| formula | space group | system | method | remark | result |
|---|---|---|---|---|---|
| Cd$_{4}$Co | I4/m, #87 | - | AM05 | - | density of electronic states g(E) within roughly 0.2 eV on either side of the Fermi level 0.506 states/eV per atom |
| TiPdCoGa | F$\bar{4}$3m, #216 | - | r2SCAN+SOC | - | density of electronic states g(E) within roughly 0.2 eV on either side of the Fermi level 0.336 states/eV per atom; highest spin magnetic moment among all atomic sites 1.632 μ_B; max. abs. orbital moment on a single atom 0.046 μ_B |
| BaVO$_{2}$ | R$\bar{3}$m, #166 | - | r2SCAN | not the ground state | density of electronic states g(E) within roughly 0.2 eV on either side of the Fermi level 1.019 states/eV per atom; Fermi velocity averaged over the Fermi surface 0.661 10⁵ m/s; spin polarisation in the vicinity of the Fermi level 88.98 %; highest spin magnetic moment among all atomic sites 2.261 μ_B |
| AgZn$_{2}$Ga | R3m, #160 | - | r2SCAN+SOC | - | density of electronic states g(E) within roughly 0.2 eV on either side of the Fermi level 0.263 states/eV per atom; Fermi velocity averaged over the Fermi surface 10.37 10⁵ m/s |
| Ti3N2 | R-3c | on the lattice of Zr3N2 | WC | - | density of electronic states g(E) within roughly 0.2 eV on either side of the Fermi level 0.635 states/eV per atom |
| ordered Sn$_{0.25}$Si$_{0.25}$Ge$_{0.5}$ | R3m, #160 | +1.5% biaxial strain parallel to (0001) | AM05 | - | density of electronic states g(E) within roughly 0.2 eV on either side of the Fermi level 0.050 states/eV per atom; strain energy 4.761 meV atom⁻¹; avg. in-plane stress (+ = tension) 2.022 GPa |
| NiAg$_{2}$Cu$_{3}$ | P2/m, #10 | - | HISS | - | density of electronic states g(E) within roughly 0.2 eV on either side of the Fermi level 0.244 states/eV per atom |
| C40 VSi$_{2}$ | P6$_{4}$22, #181 | - | PBEsol | - | density of electronic states g(E) within roughly 0.2 eV on either side of the Fermi level 0.584 states/eV per atom |
| Zr$_{2}$PtPd | Cmmm, #65 | - | LDA | - | density of electronic states g(E) within roughly 0.2 eV on either side of the Fermi level 0.962 states/eV per atom; Fermi velocity averaged over the Fermi surface 4.851 10⁵ m/s |
| PdAs2 | Pnnm | - | r2SCAN | - | density of electronic states g(E) within roughly 0.2 eV on either side of the Fermi level 0.284 states/eV per atom; ħω_p (directional average) 3.503 eV; product of resistivity and electron mean free path, averaged over directions 25.25 10⁻¹⁶ Ω m² |
| TiV$_{2}$Si$_{2}$C$_{5}$ | P3m1, #156 | - | r2SCAN | - | density of electronic states g(E) within roughly 0.2 eV on either side of the Fermi level 0.447 states/eV per atom |
| NbV$_{2}$C$_{2}$ | R$\bar{3}$m, #166 | - | r2SCAN+rVV10+SOC | - | density of electronic states g(E) within roughly 0.2 eV on either side of the Fermi level 0.487 states/eV per atom |
| Li$_{3}$BiTe$_{4}$ | Cmmm, #65 | - | r2SCAN | - | density of electronic states g(E) within roughly 0.2 eV on either side of the Fermi level 0.183 states/eV per atom |
| HfNbN$_{2}$ | Pmm2, #25 | - | LDA | - | density of electronic states g(E) within roughly 0.2 eV on either side of the Fermi level 0.543 states/eV per atom; Fermi velocity averaged over the Fermi surface 3.343 10⁵ m/s |
| Pd$_{5}$Pb | C2/m, #12 | - | HSE06 | - | density of electronic states g(E) within roughly 0.2 eV on either side of the Fermi level 0.368 states/eV per atom |
| Ti$_{2}$Ni | I4/mmm, #139 | -1.2% biaxial strain parallel to (001) | HSE06 | - | density of electronic states g(E) within roughly 0.2 eV on either side of the Fermi level 0.525 states/eV per atom; Fermi velocity averaged over the Fermi surface 5.035 10⁵ m/s; strain energy 2.035 meV atom⁻¹; avg. in-plane stress (+ = tension) -1.799 GPa |
| LuTa$_{2}$Ge$_{2}$ | I4/mmm, #139 | - | r2SCAN | - | density of electronic states g(E) within roughly 0.2 eV on either side of the Fermi level 0.257 states/eV per atom; ħω_p (directional average) 4.231 eV; intraband plasma frequency ω$_{p}$ (E ∥ ab) 4.885 eV; Drude plasma energy ħω_p along the c axis 2.446 eV; product of resistivity and electron mean free path, averaged over directions 19.88 10⁻¹⁶ Ω m²; ρ$_{0λ}$ within the basal plane 15.86 10⁻¹⁶ Ω m² |
| Ir$_{2}$TiGa | Fm$\bar{3}$m, #225 | - | rSCAN | - | density of electronic states g(E) within roughly 0.2 eV on either side of the Fermi level 1.228 states/eV per atom; Fermi velocity averaged over the Fermi surface 1.937 10⁵ m/s |
| BaMgAg2 | R-3m | - | HSE12s | - | density of electronic states g(E) within roughly 0.2 eV on either side of the Fermi level 0.499 states/eV per atom; Fermi velocity averaged over the Fermi surface 6.759 10⁵ m/s |
| RhAl$_{3}$ | P6$_{3}$/mmc, #194 | - | LDA | - | density of electronic states g(E) within roughly 0.2 eV on either side of the Fermi level 0.214 states/eV per atom |
| AgYSn$_{2}$ | P4/mmm, #123 | cell parameters taken from MgYSn$_{2}$ | LDA | - | density of electronic states g(E) within roughly 0.2 eV on either side of the Fermi level 0.451 states/eV per atom |
| MgCu$_{4}$In | F$\bar{4}$3m, #216 | - | rVV10 | - | density of electronic states g(E) within roughly 0.2 eV on either side of the Fermi level 0.458 states/eV per atom |
| Ti$_{3}$VAl$_{2}$N$_{2}$ | P3m1, #156 | - | OFR2 | - | density of electronic states g(E) within roughly 0.2 eV on either side of the Fermi level 0.539 states/eV per atom |
| V3Cr | Fm-3m | - | M06-SX | - | density of electronic states g(E) within roughly 0.2 eV on either side of the Fermi level 0.863 states/eV per atom; Fermi velocity averaged over the Fermi surface 6.857 10⁵ m/s |
| Co$_{2}$AlSi | Fm$\bar{3}$m, #225 | +1.6% biaxial strain parallel to (110) | vdW-DF2 | - | density of electronic states g(E) within roughly 0.2 eV on either side of the Fermi level 0.345 states/eV per atom; Fermi velocity averaged over the Fermi surface 5.364 10⁵ m/s; spin polarisation in the vicinity of the Fermi level 48.16 %; highest spin magnetic moment among all atomic sites 0.629 μ_B; strain energy 5.262 meV atom⁻¹; avg. in-plane stress (+ = tension) 4.350 GPa |
| Ta$_{2}$VCo$_{2}$Ru | C2/m, #12 | - | TASK | - | density of electronic states g(E) within roughly 0.2 eV on either side of the Fermi level 0.965 states/eV per atom |
| Mn$_{2}$GaB$_{6}$ | R$\bar{3}$m, #166 | - | PBEsol | - | density of electronic states g(E) within roughly 0.2 eV on either side of the Fermi level 0.386 states/eV per atom; spin polarisation in the vicinity of the Fermi level 45.88 %; isotropic shear modulus μ (Hill approximation) 89.63 GPa; Young's modulus E in the Hill approximation 235.1 GPa; elastic modulus C$_{11}$ 469.1 GPa; elastic modulus C$_{12}$ 177.6 GPa |
| RhTi$_{3}$ | Pm$\bar{3}$m, #221 | - | LDA | - | density of electronic states g(E) within roughly 0.2 eV on either side of the Fermi level 1.794 states/eV per atom; Fermi velocity averaged over the Fermi surface 2.667 10⁵ m/s |
| Mn$_{4}$CP | I422, #97 | cell parameters taken from Mn$_{4}$BC | HSE06 | - | density of electronic states g(E) within roughly 0.2 eV on either side of the Fermi level 0.302 states/eV per atom; spin polarisation in the vicinity of the Fermi level -7.95 %; highest spin magnetic moment among all atomic sites 2.592 μ_B |
| Al$_{5}$N$_{2}$P$_{2}$As | R3m, #160 | under uniaxial strain of -3% in the [1$\bar{1}$00] direction, other dimensions fixed | PBEsol | - | density of electronic states g(E) within roughly 0.2 eV on either side of the Fermi level 0.092 states/eV per atom; strain energy 7.132 meV atom⁻¹; σ$_{uniaxial}$ (tensile > 0) -4.729 GPa |
| Nb$_{2}$WTiSi$_{4}$ | Pmm2, #25 | - | HSE12 | - | density of electronic states g(E) within roughly 0.2 eV on either side of the Fermi level 0.275 states/eV per atom |
| Hf$_{3}$S$_{3}$Se$_{2}$Te | P3m1, #156 | - | rVV10 | - | density of electronic states g(E) within roughly 0.2 eV on either side of the Fermi level 0.207 states/eV per atom |